Computed values

Hf3SSe4Te in P3m1; PBE+D3(BJ); lattice parameter along the a axis: 3.713 Å; lattice parameter c: 18.46 Å
BaNCSCl in P21/m, (010) surface, 4.6 Å film; r²SCAN; mean NN distance: 1.948 Å; film thickness measured between the outermost atomic centers: 3.981 Å; shortest nearest-neighbor distance: 1.177 Å
Zn$_4$ScNaAs$_4$ in P$\bar{1}$, Zn$_{\mathrm{As}}^{0}$ defect (next to 1 Na, 2 Sc and 4 Zn), 30 atoms per supercell; GGA-PBEsol; calculated HOMO-LUMO energy gap ΔE$_{HL}$: 0.000 eV
Zn$_2$MgTe$_3$ in P3m1, (11$\bar{2}$0) surface, thickness t = 8.7 Å; SevenNet-0 (machine-learned potential); surface energy σ: 0.24 J/m^2
w-aluminum nitride, Al$_{\mathrm{i}}^{0}$ defect, 48 atoms per supercell; revPBE+D3(BJ); net spin magnetisation per cell: 0.998 μ_B; maximum atom-resolved spin moment: 0.160 μ_B
niobia (Nb$_2$O$_5$), two-dimensional structure; GGA-PBE; IP: 9.31 eV
Ni$_2$HfSi$_2$ in I4/mmm, (100) surface, thickness t = 3.7 Å; WC (remark: doubtful: it includes the strain energy of another functional's geometry); surface energy σ: 2.43 J/m^2
Al$_5$Ag$_2$Ni in Pmm2; EAM (force field) (remark: doubtful: it relaxed to a cell whose proportions differ from the given one's by over 8%); compression modulus: 105 GPa
Sn3TeSSe4, 2D slab; r²SCAN; alloy formation energy referenced to the corresponding Sn$_3$S$_2$Se$_4$ and Sn$_3$Te$_2$Se$_4$ sheets: 14.28 meV atom⁻¹
ZnCu$_2$Zr$_3$ in Fd$\bar{3}$m, Cu$_{\mathrm{Zr}}^{0}$ defect, 24 atoms per supercell; GGA-PBE; density of states within about 0.4 eV of the Fermi energy: 0.962 states/eV per atom
NiSc in P4/mmm, under +3% of biaxial strain in the (001) plane; GGA-PBEsol; density of states within about 0.4 eV of the Fermi energy: 0.717 states/eV per atom
Bi$_2$Sb$_4$Se$_3$Te$_6$, two-dimensional structure; GGA-PBE; IP: 5.14 eV
VTa$_3$Se$_8$ in C2/m, two-dimensional structure, thickness of 2 layers; PBE+D3(BJ); calculated E$_g$: 0.00 eV
disodium tellurite (Na$_2$TeO$_3$) in P$\bar{3}$; SCAN; formation energy: -1.65 eV/atom; vs experiment: Na2TeO3 (P21/c): formation enthalpy -1.733 eV/atom
hexagonal germanium oxide, (0001) surface, thickness t = 9.5 Å; PBE0@PBE; calculated lowest direct bandgap: 6.246 eV; vs experiment: bulk GeO2 (hexagonal, quartz type, P3121): band gap 6.6 eV
ordered Sn$_{0.5}$Ge$_{1.5}$SiN$_4$ in Pm, Bi$_{\mathrm{Ge}}$ defect (site 1 of 3), sublattice concentration 1/6; r²SCAN (remark: doubtful); net spin magnetisation per cell: 0.334 μ_B; maximum atom-resolved spin moment: 0.069 μ_B